We ran r2SCAN on MgHg₂STe₂(11-20) (space group P3m1) (4.5 Å film) and found that its surface energy is 0.2 J/m².
We ran r2SCAN on TiO₂(10-11) (space group P6₂22) (3.9 Å film) and found that its surface energy is 0.6 J/m². Experiment gives TiO2 (rutile, P42/mnm) a mean surface energy of 2.2 J/m² (calorimetry).
When MgCuO₂(100) (space group Pmn2₁) (6.6 Å film) is calculated with PBEsol, the surface energy is 0.9 J/m².
When the (010) surface of Ca3Au (space group Pnma) (14.6 Å film) is calculated with PBEsol, the surface energy is 0.6 J/m².
When beta-cristobalite SiO₂(110) (space group I-42d) (8.8 Å film) is calculated with PBE (remark: doubtful: it includes the strain energy of another functional's geometry), the surface energy is 1.9 J/m². Experimentally, SiO2 (phase not stated) has a mean surface energy of 0.287 J/m² (surface free energy in vacuo).
We ran PBEsol on ordered Zr₀.₅Ti₀.₅N(010) (space group C2/m) (9.3 Å film) and found that its surface energy is 2.7 J/m².
When LiCaP(10-10) (space group P-62m) (6.0 Å film) is calculated with LDA (remark: doubtful: it includes the strain energy of another functional's geometry), the surface energy is 1.2 J/m².
We ran r2SCAN on NaCu₄Sb₂(11-20) (space group R-3m) (10.7 Å film) (remark: doubtful: it includes the strain energy of another functional's geometry) and found that its surface energy is 0.7 J/m².
We ran PBE on the (100) surface of Li2ScInO4 (space group I-4m2) (10.6 Å film) (remark: doubtful: it includes the strain energy of another functional's geometry) and found that its surface energy is 0.7 J/m².
When B1 LiCl(110) (7.2 Å film) is calculated with PBE+D3 (remark: doubtful: it includes the strain energy of another functional's geometry), the surface energy is 0.5 J/m².
We ran SevenNet-l3i5 (machine-learned potential) on B2 ScAl(110) (space group Pm-3m) (21.3 Å film) and found that its surface energy is 1.1 J/m².
When NbVN₂(11-20) (space group P3m1) (6.2 Å film) is calculated with PET-MAD-S 1.6 (machine-learned potential), the surface energy is 1.7 J/m².
When Li₄PH(001) (space group I4₁/a) (15.1 Å film) is calculated with PET-OMat-S+D3(BJ) (machine-learned potential), the surface energy is 0.9 J/m².
When InGaSTe(100) (space group Pmn2₁) (8.2 Å film) is calculated with PBE (remark: doubtful: it includes the strain energy of another functional's geometry), the surface energy is 0.1 J/m².
We ran RPBE on Au₃Bi(100) (space group Pmmn) (9.3 Å film) (remark: doubtful: it includes the strain energy of another functional's geometry) and found that its surface energy is 0.5 J/m².
We ran PBE on NbC(0001) (space group P6₃/mmc) (4.4 Å film) and found that its surface energy is 1.9 J/m². When NbC (Fm-3m) is measured, the mean surface energy is 2.35 J/m².
We ran PET-OMAD-S (machine-learned potential) on As₃P(10-11) (space group R-3m) (5.4 Å film) and found that its surface energy is 0.2 J/m².
We ran PBEsol on the (010) surface of PtNiGe2 (space group P21/c) (5.9 Å film) and found that its surface energy is 1.2 J/m².
We ran PBE on Pb₃SSeTe(11-20) (space group P3m1) (4.4 Å film) and found that its surface energy is 0.2 J/m².
We ran CHGNet 0.3.0 (machine-learned potential) on TaNbO₅(100) (space group Pmn2₁) (9.6 Å film) and found that its surface energy is 0.5 J/m².
We ran PET-MAD-S 1.6 (machine-learned potential) on face-centered tetragonal In(100) (10.1 Å film) and found that its surface energy is 0.4 J/m². In experiments on In (I4/mmm), the mean surface energy is 0.674 J/m² (high temperature, near melting point).
When InGaAsSb(11-20) (space group P3m1) (6.4 Å film) is calculated with PBEsol, the surface energy is 0.4 J/m².
When the (001) surface of AgCuSn (space group I4/mmm) (6.4 Å film) is calculated with PET-MAD-S 1.6 (machine-learned potential), the surface energy is 0.5 J/m².
When W₂C(001) (space group Pbcn) (10.4 Å film) is calculated with SevenNet-0 (machine-learned potential), the surface energy is 3.9 J/m².